AsO2 (arsenic dioxide) in C2/c, No. 15
functional: r2SCAN+rVV10
density: 5.74 g/cm³
energy above competing phases: 61 meV/atom
cohesive energy: 4.14 eV/atom

MnAuB in Cmcm
functional: r²SCAN
shear modulus: 72 GPa
Young's modulus: 186 GPa